{"formula": "TiNbGe(10-10) slab", "sg": "P-62m", "case": "slab thickness = 5.9 Å", "xc": "DFT (r2SCAN)", "mean distance to the nearest neighbour [Å]": 2.609, "distance between the film's outermost nuclei [Å]": 4.349, "shortest distance between two atoms [Å]": 2.544}
{"formula": "Ru3CuAl6", "sg": "Amm2", "case": "neutral Al-on-Ru antisite defect (Al_Ru) (next to 9 Al, 4 Cu and 1 Ru), periodic cell with 30 atoms", "xc": "DFT-PBEsol", "density of states within about 0.4 eV of the Fermi level [states/eV per atom]": 0.273}
{"formula": "InGa3Al2N6", "sg": "P31m", "xc": "PET-MAD-S 1.6 (machine-learned potential)", "lowest optical phonon at the zone centre (negative if imaginary) [cm⁻¹]": 139.1}
{"formula": "KAgInCl6(100) slab", "sg": "C2", "case": "slab thickness = 13.8 Å", "xc": "TM", "remark": "doubtful: it includes the strain energy of another functional's geometry", "surface energy [J/m²]": 0.18}
{"formula": "PtBi2", "sg": "P-3m1", "case": "neutral O at an interstitial site (O_i), 27-atom supercell, Bi-rich conditions", "xc": "TM", "remark": "doubtful: it includes the strain energy of another functional's geometry", "defect formation energy [eV]": -0.96}
{"formula": "Ta4W4Mo3", "sg": "C2/m", "xc": "DFT (r2SCAN)", "density of states within about 0.4 eV of the Fermi level [states/eV per atom]": 0.526}
{"formula": "ZrNb2CN2", "sg": "P-3m1", "case": "substitutional Hf on the Zr site (Hf_Zr), substituted fraction x = 1/4", "xc": "mBEEF", "remark": "doubtful: it includes the strain energy of another functional's geometry", "substitution energy [eV]": -0.04}
{"formula": "Ti2Nb3N5(100) slab", "sg": "C2/m", "case": "slab thickness = 10.2 Å", "xc": "r2SCAN+SOC", "density of states within about 0.2 eV of the Fermi level [states/eV per atom]": 0.400}